{"compound": "Mo3Te3Tl", "space_group": "P63/m, #176", "system": "uniaxial strain ∥ [11-20]: -1.5%", "method": "PET-OMat-S (machine-learned potential)", "energy relative to the unstrained cell [meV/atom]": 0.551, "uniaxial stress, positive in tension [GPa]": -0.459}